Task: estimate the r2SCAN+rVV10 result for a wurtzite-phase Zn0.67Mg0.33O (0001) layer between two grounded Zr-terminated ZrB2 (0001) contacts (thickness 8 cation planes, zigzag-chain ordered alloy (minority cation), AlB2-type ZrB2 electrodes strained to the film's lattice, monodomain) (remark: not checked against measurements; an interface reacted; sensitive to the k-mesh; carriers spilled into the film in r2SCAN+rVV10, so barriers and fields reflect a pinned band edge, not the interface).
Answer: electric displacement field in the film's middle 86.9 μC/cm²

Task: estimate the r2SCAN-D4/SMD//B3LYP-D4 result for cleavage of the Si–O bond of Si(CH3)(OH)2–OSi(OH)3, a molecular model of a low-κ organosilicate dielectric, by HF together with HCl in water (1 M pre-complexed etchant, +3 explicit H2O, associative route, alternative to the lowest route found) (remark: this method missed its lab check).
Answer: Gibbs energy barrier at 25 °C (largest rise from the reactants or any minimum reached first) 50.3 kJ/mol

Q: What does r2SCAN meta-GGA give for an additional S atom in a-MoN (mean across supercells) (remark: not checked against measurements; a most stable site has a host atom moved to another place, and a lower one may have been missed; a cell of the glass isn't fully settled; a learned potential made the glass)?
A: The zero-point correction to the solution energy at the most stable site (from triplet S2 gas) is 0.03 eV.

Task: estimate the r2SCAN+rVV10 result for the etch step (*Si)SiF3 + F2(g) → *SiF + SiF4(g) (F2 breaking the last Si-Si back bond; once the site has reacted with 2 HF) on hydrogen-terminated silicon (110) with one Si-H bond per top-layer atom (lateral cell size: 1.25 nm²) (remark: may include the relief of strain in an etched pit).
Answer: length of the new Si-F bond in the product 1.63 Å

Q: What does r2SCAN meta-GGA give for an In atom (bonded to 6 O; 3.65 Å from the defect) at an O vacancy (charge 0; the missing O was bonded to 3 In; nearest metals In at 1.8 Å, In at 2.0 Å, In at 2.5 Å, Zn at 3.4 Å and Ga at 3.5 Å) in amorphous 2:3:1 indium-gallium-zinc oxide (remark: not checked against measurements; a learned potential made the glass; with the core hole its sign may differ)?
A: The initial-state In 1s binding-energy shift (relative to its element's mean in the defect-free film) is -0.51 eV and the initial-state In 1s binding-energy shift (relative to the same atom without the defect) is -0.09 eV.

Task: estimate the PBEsol on HSE06 geometries result for an Al substitutional on Zr complexed with a Hf substitutional on Zr in monoclinic zirconium dioxide (P21/c, #14) (0 charge state, S = 1/2, symmetry close to C1) (remark: a lower, rearranged state exists).
Answer: net spin on all the Al atoms -0.01 electrons, net spin on all the Hf atoms 0.00 electrons, net spin on all the O atoms 1.04 electrons and net spin on all the Zr atoms -0.03 electrons

Q: What does LAK on r2SCAN geometries give for an O atom (bonded to 2 In and 1 Ga at 1.88 to 2.16 Å) in non-crystalline In-Ga oxide of metal composition In:Ga = 1:2 (undefected host, quenched structure no. 5) (remark: such values missed their lab check; a learned potential made the glass)?
A: The quadrupole coupling C_Q of ¹⁷O is 3.97 MHz.

Task: estimate the harmonic transition-state theory on r2SCAN+rVV10//rev-vdW-DF2 result for the reaction dmap* → CH3N(CH3)CH2C(CH3)O* + H* on Al/Cu-terminated η2-CuAl(001) (axes b < c < a) (dmap: 1-dimethylamino-2-propoxide) (remark: the same calculation in rev-vdW-DF2 missed its lab check on barriers).
Answer: log10 of the forward rate constant in s⁻¹ (200 °C) -3.0, log10 of the forward rate constant in s⁻¹ (300 °C) -0.1, log10 of the forward rate constant in s⁻¹ (400 °C) 1.9 and log10 of the backward rate constant in s⁻¹ (300 °C, per site at unit coverages) 1.9

Q: What does RPBE ΔSCF on r2SCAN+rVV10 geometries give for a surface Ru atom (bonded to O and 9 Ru, and to C of the adsorbate; 1.1 Å below the adsorbate-free surface's top heavy atom; one of 2 alike) beside intact adsorbed CF2 on Ru(0001), with a quarter layer of O in hcp hollows (2×2) (coverage 0.99 per nm²) (remark: its lab check passed, but had no case like this; at best metastable, as a reacted form is lower)?
A: The core-level Ru 3d5/2 binding energy (from the Fermi level, calibrated to one measured line) is 280.07 eV and the core-level Ru 3d5/2 binding-energy shift (relative to the substrate's own line) is 0.08 eV.

Task: estimate the r2SCAN meta-GGA result for monoclinic (P21/c) Hf0.75Zr0.25O2 with Si on 3.12% of the cation sites (stress-free, one quasi-random Hf23Zr8SiO64 cell).
Answer: mean static permittivity (at fixed strain) 18.0, lowest principal static permittivity (at fixed strain) 15.1, middle principal static permittivity (at fixed strain) 18.3 and highest principal static permittivity (at fixed strain) 20.5

Task: estimate the ωB97X-D3(BJ) result for a reaction intermediate along the gas-phase insertion pathway from ZrCl4 and SiHCl to Zr(SiHCl2)Cl3 (off-pathway species, S = 0, with both reactant-side and product-side bonds).
Answer: Zr-Cl distance (bond that the reaction breaks) 2.63 Å, Zr-Cl Mayer bond order (bond that the reaction breaks) 0.45, Zr-Si distance (bond that the reaction forms) 2.98 Å, Zr-Si Mayer bond order (bond that the reaction forms) 0.24, Si-Cl distance (bond that the reaction forms) 2.22 Å and Si-Cl Mayer bond order (bond that the reaction forms) 0.83

Q: What does LC-ωPBE-D3(BJ)/SMD//B3LYP-D4 give for acid hydrolysis of the B-O bond in B(OH)2-OSi(OH)3 (a borosilicate glass cluster model) with H3O⁺ in aqueous solution (microsolvated by 6 extra waters, 1 mol/L etchant, associative route) (remark: this method missed its lab check; in ωB97M-V/SMD it lies below a neighboring minimum, so is no barrier from that side; probably too high, as the hydronium must stay beside the bond)?
A: The Gibbs energy of the second transition state relative to the separated reactants (2 H transfers, 25 °C) is 47.1 kJ/mol and the Gibbs energy of the third transition state relative to the separated reactants (B-O breaks and H transfer, 25 °C) is 49.7 kJ/mol.

Q: What does LAK on r2SCAN geometries give for a Zn atom (bonded to 4 O; 2.47 Å from the defect) at two interstitial H from a split H2 (charge 0; as one H on metal and a hydroxyl; the metals nearest to either H are Zn at 1.7 Å, In at 2.1 Å, Zn at 2.5 Å, Zn at 2.5 Å and In at 2.7 Å) in amorphous InGaZnO4 quenched at 270 K/ps (remark: such values missed their lab check; a learned potential made the glass)?
A: The quadrupole coupling C_Q of ⁶⁷Zn is -21.0 MHz.

Task: estimate the DD-PBE0 result for Cl-doped amorphous In-Ga-O (one Cl_O, In:Ga = 3:1) (mean of the values at the individual sites) (remark: a learned potential made the glass; not checked against measurements; the sites that gave a value needn't be typical; some of the neutral vacancies are shallow in r2SCAN, and may ionise in a larger cell).
Answer: Fermi level, counted upwards from the conduction band minimum, at which the ion takes two electrons and parts into a neutral O vacancy and a distant ion (charge +1) 0.61 eV

Q: What does PBEsol ΔSCF on r2SCAN+rVV10 geometries give for an F atom (bonded to S, and to Al of the surface) of intact adsorbed SF4 on bare, unpassivated (0001) surface of the α polymorph of Al2O3 (adsorption density 0.73 nm⁻²) (remark: its lab check passed, but had no case like this; partly dissociated, with a bond stretched by over 18%; at best metastable, as a reacted form is lower; less sure, as electrons probably drifted into a level that the hole pulls down)?
A: The core-level F 1s binding energy (from the vacuum level of the adsorbate-free surface, calibrated to one measured line) is 692.57 eV.

Q: What does transition-state theory on RPBE//r2SCAN+rVV10 give for the reaction O-Co(C5H5)* + NH3 → O-Co(NH2)* + CpH (co-reactant's ligand exchange; following O-H* + CoCp2 → O-Co(C5H5)* + CpH; the grafted Co is bonded to one O and one OH of the surface) on α-cristobalite SiO2(101) with 4.9 single silanols per nm² (1.63 nm² cell) (remark: r2SCAN+rVV10 missed its lab check on barriers; a spin crossing wasn't calculated; its electronic state is in doubt; the reference surface isn't in its lowest form)?
A: The log10 of the rate of crossing the barrier in s⁻¹ (from the gas at 1 Torr, per free site, 300 °C) is -7.4 and the log10 of the rate of crossing the barrier in s⁻¹ (from the gas at 1 Torr, per free site, 400 °C) is -6.2.

Q: What does r2SCAN + harmonic transition-state theory give for F interstitial migration in Ta2AlC (P63/mmc, #194) ((001) in-plane, fastest direction overall, F2 gas at 1 bar, extrapolated from infinite dilution assuming no compound forms) (remark: not checked against measurements; one saddle of the network is mostly a move of host atoms, with an assumed prefactor; beyond the dilute limit, so only a formal value)?
A: The log10 of the permeability in atoms/(m s) (100 °C) is 28.8, the log10 of the permeability in atoms/(m s) (400 °C) is 24.0 and the log10 of the permeability in atoms/(m s) (800 °C) is 21.9.

Task: estimate the result of a mean-field microkinetic model on r2SCAN+rVV10//rev-vdW-DF2 (worse than guessing on published processes) for CpPtMe3/N2H4 thermal ALD of Pt on Pt(111) (doses: 10 Pa for 2 s then 100 Pa for 10 s, with 5 s purges) (remark: this model missed its lab check; the precursor already loosens a ligand as it lands; the model has no sink for the precursor's carbon, so any that stays limits growth; self-limited growth).
Answer: net Pt growth per cycle (400 °C) 2.3 atoms/nm²

Q: What does HSE06 hybrid DFT give for a Mg substitutional on Si complexed with antisite Si on the N sublattice in beta-silicon nitride (ground-state configuration in each charge state) (remark: the supercell may bias an open shell's anisotropy; not checked against measurements)?
A: The lowest principal value of the elastic dipole (positive if it expands the crystal) (charge 0) is -2.2 eV, the middle principal value of the elastic dipole (positive if it expands the crystal) (charge 0) is 11.8 eV and the highest principal value of the elastic dipole (positive if it expands the crystal) (charge 0) is 21.7 eV.

Q: What does HSE06 hybrid DFT give for a Sc substitutional on Hf complexed with an O vacancy in monoclinic hafnia (4-fold Hf-coordinated O site, mean distance 2.20 Å, total magnetic moment 0 μB for q = -1 and 1 μB for q = -2) (remark: the pair isn't bound at some charges)?
A: The transition level above valence band (-1/-2) is 5.59 eV and the transition level below conduction band (-1/-2) is 0.13 eV.

Q: What does PBEsol on r2SCAN geometries give for dissolved Ta in HfC (Fm-3m) (rich limits set by the pure elements or spontaneous vacancies, ignoring other compounds) (remark: not checked against measurements)?
A: The equilibrium activation energy of diffusion as an interstitial, from its most stable site (Hf-rich) is 12.05 eV and the equilibrium activation energy of diffusion as an interstitial, from its most stable site (C-rich) is 13.27 eV.

Q: What does ωB97X-D3(BJ) give for the pre-reactive complex for gas-phase ligand exchange between MoO2(CH3)Br and Al(CH3)3 to form MoO2(CH3)2 and Al(CH3)2Br (spin multiplicity 1)?
A: The Mo-Br distance (bond that the reaction breaks) is 2.52 Å, the Mo-Br Mayer bond order (bond that the reaction breaks) is 0.98, the Al-C distance (bond that the reaction breaks) is 2.38 Å, the Al-C Mayer bond order (bond that the reaction breaks) is 0.24, the Mo-C distance (bond that the reaction forms) is 2.23 Å and the Mo-C Mayer bond order (bond that the reaction forms) is 0.94.

Q: What does HSE06 hybrid DFT give for a Mn substitutional in germanium (Ge) (at the measured lattice, charge -1, spin 2, about Cs symmetry, nucleus: Ge with 4 Ge at 2.43 to 2.46 Å, 4.01 Å from the atom with the most spin, mean of 2 alike)?
A: The net spin on the atom (in its Voronoi cell) is 0.010 electrons, the net s spin on the atom (in its PAW sphere) is 0.004 electrons and the net p spin on the atom (in its PAW sphere) is 0.003 electrons.

Task: estimate the HSE06 hybrid DFT result for an Ag substitutional on Si in 3C-silicon carbide (F-43m, #216) (3C polytype, charge +1, spin 1, about C3v symmetry, nucleus: Ag with 4 C at 2.13 to 2.14 Å, part of the defect, 2.13 Å from the atom with the most spin) (remark: transition-metal guests' couplings missed their lab check; the orbital term is left out, and may be large).
Answer: axial ¹⁰⁷Ag hyperfine coupling b (A∥ = a + 2b) 12.5 MHz

Task: estimate the r2SCAN+rVV10 result for the band of the rock of CH3 bonded to Si (mixed with the antisymmetric Si-C stretch of CH3 bonded to Si; the 2nd highest in wavenumber of 3 such; 2 modes per cell) at the reacting site after the step SiMe3(NMe2) → SiMe3* + NMe2* on W(110) covered by half a monolayer of O in 3-fold hollow sites with (2×1) periodicity (slab model with a cell area of 1.1 nm²) (remark: such values missed their lab check in r2SCAN+rVV10; the product may have lower forms).
Answer: harmonic wavenumber (intensity-weighted mean) 758 cm-1 and harmonic wavenumber with D in place of H 621 cm-1

Q: What does r2SCAN+rVV10 give for Sr:Hf0.25Zr0.75O2 in the antipolar Pbca phase, 3.12 cation% Sr, with compensating V_O on 1.56% of O sites (stress-free, Zr24Hf7SrO63 SQS supercell, one configuration) (remark: not checked against measurements)?
A: The calculated band gap (counting any defect levels) is 4.30 eV.

Task: estimate the HSE06 hybrid DFT result for a Si dangling bond (backed by two Si and one O) near the interface of Al2O3 on Si(001) (0.6 Å into the Si from interface 1, the upper (001) face of Si against Al2O3, total charge 0, reaction: among the atoms of Si-H + HCl, a step that breaks Si-H and O-H and forms Si-Cl, Al-O and H-H) (remark: one path at one site in one model; a more direct path may be much lower; not checked against measurements).
Answer: energy of the transition state relative to the neutral passivated site alone and HCl in the gas 1.38 eV

Q: What does rev-vdW-DF2 give for the reaction CH3N(CH)CH3* → CH3N(CH)CH2* + H* on Al/Ru-terminated RuAl(110)?
A: The C-H distance in the transition state (breaking bond) is 1.50 Å, the magnitude of the transition state's imaginary frequency (rigid slab) is 833 cm-1, the net Bader charge on the adsorbate in the transition state is -0.24 e and the zero-point correction to the forward barrier is -0.12 eV.

Q: What does PBEsol + defect scattering theory give for interstitial O complexed with a vanadium vacancy in vanadium trialuminide (Al3V) (I4/mmm, #139) (D0_22 structure) (remark: not checked against measurements; only the initial slope, as a whole at.% may add far less)?
A: The residual resistivity in the dilute limit (averaged over directions) is 105 μΩ cm per at.%.

Q: What does LAK on r2SCAN geometries give for an O atom (bonded to 1 In and 2 Ga at 1.84 to 2.20 Å) in amorphous 2:1:2 indium-gallium-zinc oxide (undefected host, quenched structure no. 5) (remark: such values missed their lab check; a learned potential made the glass)?
A: The quadrupole coupling C_Q of ¹⁷O is 5.23 MHz.

Q: What does r2SCAN meta-GGA give for Ag migration by the vacancy mechanism in θ-TaN (P-6m2) (path: the lowest for long-range travel within one plane, on Ta's site, paired with a vacancy of Ta) (remark: not checked against measurements)?
A: The lowest principal value of the saddle's elastic dipole less the ground state's orientation average (positive if it expands the crystal) is -4.3 eV, the middle principal value of the saddle's elastic dipole less the ground state's orientation average (positive if it expands the crystal) is -1.2 eV and the highest principal value of the saddle's elastic dipole less the ground state's orientation average (positive if it expands the crystal) is 10.1 eV.

Task: estimate the RPBE//rev-vdW-DF2 result for the decomposition of MoO2NBr* to MoO2Br* + N* on the Mo/N-terminated (001) surface of β-Mo2N.
Answer: activation barrier from the adsorbed reactant 0.81 eV